Calculated properties

Task: estimate the r²SCAN+rVV10 result for C4H10Cl4NbS2 (P21).
Answer: calculated energy band gap 0.74 eV

In experiments on (NH4)2SO3·H2O (P21/c), the refractive index is 1.515 (monoclinic, at 589 nm, single value listed).
Task: estimate the r²SCAN+rVV10 shifted to the HSE06 gap result for (NH4)2SO3·H2O (P21/c).
Answer: index of refraction along b at a wavelength of 589 nm 1.54, refractive index along c* at a wavelength of 589 nm 1.54 and refractive index along the a axis at 589 nm 1.55

Q: What does r²SCAN give for dicalcium plumbide (Pnma)?
A: The average partial charge on calcium by Bader partitioning is 1.32 e and the average partial charge on lead by Bader partitioning is -2.63 e.

Q: What does r²SCAN+rVV10 give for Rb₂Ac₂HfS₆ (C2/m)?
A: The principal component of the electric field gradient at the hafnium site is -4.10 ×10²¹ V/m², the Hf quadrupolar asymmetry parameter ηQ is 0.09, the size of the Hf NMR quadrupolar coupling CQ is 334 MHz and the highest zero-field quadrupole resonance frequency of the Hf nuclei is 71.5 MHz.